{"compound": "AgCuSe2", "space_group": "C2/m", "method": "DFT-r2SCAN", "EFG tensor eigenvalue Vzz for Se [×10²¹ V/m²]": 14.5, "asymmetry parameter η of the Se EFG tensor": 0.98}
{"compound": "Ba8AuO2", "space_group": "#12", "method": "r2SCAN+rVV10", "EFG tensor eigenvalue Vzz for O [×10²¹ V/m²]": 0.87, "asymmetry parameter η of the O EFG tensor": 0.55, "absolute value of eQV_zz/h at the oxygen nucleus [MHz]": 0.538, "highest O NQR frequency [MHz]": 0.153}
{"compound": "Ti4CuAu", "space_group": "#123", "method": "DFT-r2SCAN", "EFG tensor eigenvalue Vzz for Cu [×10²¹ V/m²]": -4.76, "asymmetry parameter η of the Cu EFG tensor": 0.00, "absolute value of eQV_zz/h at the copper nucleus [MHz]": 25.3, "highest Cu NQR frequency [MHz]": 12.7}
{"compound": "AgCuGeSe3", "space_group": "#9", "method": "DFT-r2SCAN", "EFG tensor eigenvalue Vzz for Ag [×10²¹ V/m²]": -3.02, "asymmetry parameter η of the Ag EFG tensor": 0.44, "EFG tensor eigenvalue Vzz for Cu [×10²¹ V/m²]": 3.42, "asymmetry parameter η of the Cu EFG tensor": 0.47, "absolute value of eQV_zz/h at the copper nucleus [MHz]": 18.2, "highest Cu NQR frequency [MHz]": 9.41}
{"compound": "Nb14WGe", "space_group": "#65", "method": "DFT-r2SCAN", "EFG tensor eigenvalue Vzz for W [×10²¹ V/m²]": 23.4, "asymmetry parameter η of the W EFG tensor": 0.06, "EFG tensor eigenvalue Vzz for Ge [×10²¹ V/m²]": 3.70, "asymmetry parameter η of the Ge EFG tensor": 0.53, "absolute value of eQV_zz/h at the germanium nucleus [MHz]": 17.6, "highest Ge NQR frequency [MHz]": 2.86}
{"compound": "MnGa5", "space_group": "I4/mcm", "method": "DFT-r2SCAN", "EFG tensor eigenvalue Vzz for Mn [×10²¹ V/m²]": -2.21, "asymmetry parameter η of the Mn EFG tensor": 0.00, "absolute value of eQV_zz/h at the manganese nucleus [MHz]": 17.6, "highest Mn NQR frequency [MHz]": 5.29}
{"compound": "LaNiRhZn", "space_group": "#160", "method": "DFT-r2SCAN", "EFG tensor eigenvalue Vzz for La [×10²¹ V/m²]": -9.01, "asymmetry parameter η of the La EFG tensor": 0.00, "absolute value of eQV_zz/h at the lanthanum nucleus [MHz]": 44.9, "highest La NQR frequency [MHz]": 9.62, "EFG tensor eigenvalue Vzz for Ni [×10²¹ V/m²]": 5.78, "asymmetry parameter η of the Ni EFG tensor": 0.00}
{"compound": "Sc2Ni2Al", "space_group": "C2/c", "method": "DFT-r2SCAN", "EFG tensor eigenvalue Vzz for Sc [×10²¹ V/m²]": 2.18, "asymmetry parameter η of the Sc EFG tensor": 0.54, "absolute value of eQV_zz/h at the scandium nucleus [MHz]": 11.6, "highest Sc NQR frequency [MHz]": 2.41, "EFG tensor eigenvalue Vzz for Ni [×10²¹ V/m²]": 4.28, "asymmetry parameter η of the Ni EFG tensor": 0.22}
{"compound": "Ca2Rh4InSn3", "space_group": "#115", "method": "DFT-r2SCAN", "EFG tensor eigenvalue Vzz for Ca [×10²¹ V/m²]": 0.77, "asymmetry parameter η of the Ca EFG tensor": 0.07, "absolute value of eQV_zz/h at the calcium nucleus [MHz]": 0.762, "highest Ca NQR frequency [MHz]": 0.163, "EFG tensor eigenvalue Vzz for In [×10²¹ V/m²]": -1.83, "asymmetry parameter η of the In EFG tensor": 0.00}
{"compound": "Ba2LaCr2TaO8", "space_group": "#123", "method": "r2SCAN+U", "EFG tensor eigenvalue Vzz for Ba [×10²¹ V/m²]": 2.92, "asymmetry parameter η of the Ba EFG tensor": 0.00, "absolute value of eQV_zz/h at the barium nucleus [MHz]": 16.6, "highest Ba NQR frequency [MHz]": 8.32, "EFG tensor eigenvalue Vzz for La [×10²¹ V/m²]": -3.73, "asymmetry parameter η of the La EFG tensor": 0.00}
{"compound": "Fr5RbH6", "space_group": "#12", "method": "r2SCAN+rVV10", "EFG tensor eigenvalue Vzz for Rb [×10²¹ V/m²]": 0.44, "asymmetry parameter η of the Rb EFG tensor": 0.59, "absolute value of eQV_zz/h at the rubidium nucleus [MHz]": 1.42, "highest Rb NQR frequency [MHz]": 0.750}
{"compound": "Ba2RhAgIn6", "space_group": "#164", "method": "DFT-r2SCAN", "EFG tensor eigenvalue Vzz for Ba [×10²¹ V/m²]": 1.11, "asymmetry parameter η of the Ba EFG tensor": 0.00, "absolute value of eQV_zz/h at the barium nucleus [MHz]": 6.34, "highest Ba NQR frequency [MHz]": 3.17, "EFG tensor eigenvalue Vzz for Rh [×10²¹ V/m²]": 1.68, "asymmetry parameter η of the Rh EFG tensor": 0.00}